FeCo14Ge (P4/mmm), neutral germanium antisite on the cobalt site (site 3 of 5), 32-atom supercell; r²SCAN; density of states within about 0.4 eV of the Fermi level: 0.782 states/eV per atom; spin polarisation near the Fermi level: -63.75 %; net spin moment of the cell: 52.77 μB; largest spin moment on one atom: 2.958 μB
Cs2PdH2 (I4/mmm); HSE06; shear modulus (Hill average): 4.27 GPa; Young's modulus (Hill average): 11.50 GPa; elastic constant C11: 24.36 GPa; elastic constant C12: 9.22 GPa; elastic constant C13: 5.09 GPa; elastic constant C33: 25.60 GPa
ScNi2Al2 (P4/nmm); PBEsol+DMFT; largest lasting moment of a d shell in the paramagnet: 0.058 μB; largest instantaneous moment of a d shell: 0.975 μB; mass enhancement of the quasiparticles: 1.109
TaW3N4 (Pmm2), substitutional molybdenum impurity at the tungsten site (site 2 of 3), 1/12 substitution; MACE-MPA-0 (machine-learned potential); substitution energy: -0.3 eV
MgCd2HgSe4 (I-42m); PBEsol; electron effective mass: 0.07 electron masses
Mn2FeGa (P4/mmm), neutral H interstitial, 32-atom cell; PBEsol; largest shift of a host atom: 0.137 Å
InAl2P2Sb(100) surface (I-4m2), 4.1 Å thick layer; HSE06; mean distance to the nearest neighbour: 2.391 Å; distance between the film's outermost nuclei: 4.759 Å; shortest distance between two atoms: 2.288 Å
CrWN2 (Cm), Mo substituting for W, 1 in 8; PBEsol; density of states within about 0.4 eV of the Fermi level: 0.463 states/eV per atom; net spin moment of the cell: 0.052 μB; largest spin moment on one atom: 2.073 μB
FePd2O6, neutral palladium antisite on the iron site in a sheet, 36-atom supercell; TM; density of states within about 0.4 eV of the Fermi level: 0.186 states/eV per atom; spin polarisation near the Fermi level: -92.17 %; net spin moment of the cell: 6 μB; largest spin moment on one atom: 1.808 μB
Sc2MnRh3 (P-3m1), (11-20) surface, 8.8 Å film; PBEsol; density of states within about 0.2 eV of the Fermi level: 0.620 states/eV per atom; spin polarisation near the Fermi level: -8.45 %; largest spin moment on one atom: 3.931 μB
Zr2ZnSi (Amm2), neutral vacancy on the zirconium sublattice (next to 4 Si and 3 Zn), 28-atom supercell; HSE06; density of states within about 0.4 eV of the Fermi level: 0.510 states/eV per atom
NbW2Ge2Si4 (I4mm), (110) surface, 4.6 Å film; r²SCAN; density of states within about 0.2 eV of the Fermi level: 0.532 states/eV per atom